Simulation summary

Q: What does r2SCAN+rVV10 give for CO₂ adsorption on clean P4_2/mnm SnO₂(110) (undissociated, 0.78 molecules/nm²)?
A: The shortest bond from adsorbate O to surface Sn is 2.06 Å, the shortest bond from adsorbate C to surface O is 1.46 Å and the largest change in C-O bond length on adsorption is 0.141 Å.